Simulation summary

r2SCAN+rVV10 gives the reaction Ru(tmm)(CO)3 → C7H5O3Ru* + H* (by C-H scission; Ru(tmm)(CO)3 = tricarbonyl(trimethylenemethane)ruthenium) on bare Pt(111) (1.07 nm² cell) (remark: its electronic state is in doubt) a Bader partial charge on the reacting Pt atom in the transition-state structure of 0.05 e, a Bader partial charge on the reacting C atom in the transition-state structure of -0.18 e and a Bader partial charge on the reacting H atom in the transition-state structure of 0.07 e.